DFT results

MoSSe (P-6m2), Sb substituting for Se, 1 in 8 | PBE+D3(BJ) (remark: doubtful) | net spin moment of the cell: 0.456 μB | largest spin moment on one atom: 0.055 μB
argutite (GeO$_2$), $\mathrm{P_{O}}$ center, 1 of 16 replaced | optB88-vdW | net spin moment of the cell: 0.969 μB | largest spin moment on one atom: 0.654 μB
trigonal Hf1 S3 Se1 Sn1 (P3m1), neutral $\mathrm{Va_{S}}$ center (site 2 of 3), supercell size: 24 atoms | DFT (PBE) (remark: doubtful: the moment doesn't fit the electron count, so bands are partly filled on this k-mesh) | net spin moment of the cell: 1.541 μB | largest spin moment on one atom: 0.179 μB
monoclinic Hf1 O4 Ti1 (C2/m), $\mathrm{Bi_{Ti}}$ center, 16.7% Bi-doped | DFT (PBEsol) | net spin moment of the cell: 1 μB | largest spin moment on one atom: 0.194 μB
cubic Cs1 F6 Mn1 Rb1 (F$\bar{4}$3m), $\mathrm{Fe_{Mn}}$ center, 1 of 4 replaced | DFT-LDA | net spin moment of the cell: 13 μB | largest spin moment on one atom: 3.314 μB
ilmenite-type MgSnO$_3$ (R$\bar{3}$), $\mathrm{In_{Sn}}$ center, 1 of 8 replaced | DFT (PBEsol) | net spin moment of the cell: 1 μB | largest spin moment on one atom: 0.103 μB
monoclinic Ge1 N4 Si2 (Pm), neutral $\mathrm{Va_{N}}$ center (site 1 of 8), supercell size: 28 atoms | DFT (PBEsol) (remark: doubtful: the moment doesn't fit the electron count, so bands are partly filled on this k-mesh) | net spin moment of the cell: 0.599 μB | largest spin moment on one atom: 0.047 μB
trigonal Mo2 Se3 Te5 W2 (P3m1), $\mathrm{As_{Te}}$ center (site 4 of 5), 6.67% As-doped | DFT (PBE) (remark: doubtful) | net spin moment of the cell: 0.000 μB | largest spin moment on one atom: 0.000 μB
triclinic Bi2 Mn1 Se4 (P$\bar{1}$), neutral $\mathrm{Va_{Se}}$ center (site 3 of 4), supercell size: 28 atoms | LDA+U (remark: not the ground state) | net spin moment of the cell: 20 μB | largest spin moment on one atom: 4.453 μB
CdCr2Se4 (I41/amd), As substituting for Se, 1 in 16 | B3LYP | net spin moment of the cell: 23 μB | largest spin moment on one atom: 3.071 μB
rhombohedral Al1 As1 Ga3 P3 (R3m), neutral $\mathrm{Va_{P}}$ center (site 3 of 3), supercell size: 32 atoms | DFT-LDA (remark: doubtful) | net spin moment of the cell: 0.000 μB | largest spin moment on one atom: 0.000 μB
triclinic K2 O4 W1 (P$\bar{1}$), $\mathrm{Nb_{W}}$ center, 1 of 4 replaced | DFT (PBEsol) | net spin moment of the cell: 1 μB | largest spin moment on one atom: 0.223 μB
trigonal Ga3 In1 S4 (P3m1), neutral $\mathrm{Va_{Ga}}$ center (site 2 of 3), supercell size: 32 atoms | PBE+D3(BJ) (remark: doubtful: the moment doesn't fit the electron count, so bands are partly filled on this k-mesh) | net spin moment of the cell: 0.562 μB | largest spin moment on one atom: 0.050 μB
Pb2SnI6 (P-3m1), neutral Sn vacancy, 36-atom cell | r²SCAN+rVV10 (remark: doubtful) | net spin moment of the cell: 2 μB
cubic Ga1 In3 P4 (P$\bar{4}$3m), neutral $\mathrm{Ga_{P}}$ center, supercell size: 32 atoms | DFT-LDA (remark: doubtful) | net spin moment of the cell: 0.486 μB | largest spin moment on one atom: 0.132 μB
tetragonal Ag1 Cr2 Te4 (I4$_1$/amd), $\mathrm{Bi_{Ag}}$ center, 1 of 4 replaced | DFT (PBE) | net spin moment of the cell: 22.74 μB | largest spin moment on one atom: 3.477 μB
Li8PbO6 (R-3), neutral Li interstitial, 30-atom cell | vdW-DF-cx (remark: doubtful) | net spin moment of the cell: 0.123 μB | largest spin moment on one atom: 0.027 μB
monoclinic Ga2 O8 Sc2 Si1 (C2/m), neutral $\mathrm{Li_{i}}$ center, supercell size: 39 atoms | DFT (r2SCAN) (remark: doubtful) | net spin moment of the cell: 0.346 μB | largest spin moment on one atom: 0.047 μB
tetragonal Cs2 O8 Rb1 Ta1 (I$\bar{4}$2m), $\mathrm{F_{O}}$ center (7-fold site), 1 of 16 replaced | DFT-LDA (remark: doubtful) | net spin moment of the cell: 1 μB
CdInAlO4 (Cm), neutral Cd vacancy, under -1.6% of biaxial strain in the (11-20) plane (on the ordered crystal's own axes), 28-atom cell | DFT (PBEsol) | net spin moment of the cell: 2 μB | largest spin moment on one atom: 0.327 μB
monoclinic Ge2 N8 Si3 Sn1 (Pm), $\mathrm{Ga_{Ge}}$ center (site 1 of 2), 1 of 4 replaced | DFT (PBEsol) (remark: doubtful: the moment doesn't fit the electron count, so bands are partly filled on this k-mesh) | net spin moment of the cell: 0.711 μB | largest spin moment on one atom: 0.162 μB
orthorhombic O8 Sn3 Ti1 (Cmmm), neutral $\mathrm{Va_{Sn}}$ center (site 2 of 2), supercell size: 24 atoms | DFT (PBEsol) (remark: doubtful) | net spin moment of the cell: 3.943 μB | largest spin moment on one atom: 0.571 μB
trigonal Ba2 I1 Sb1 (P3m1), neutral $\mathrm{Sb_{I}}$ center, supercell size: 36 atoms | DFT (PBEsol) | net spin moment of the cell: 2 μB
tetragonal Se2 Sn1 (I$\bar{4}$2d), $\mathrm{As_{Se}}$ center, 1 of 20 replaced | DFT (PBE) | net spin moment of the cell: 1 μB | largest spin moment on one atom: 0.401 μB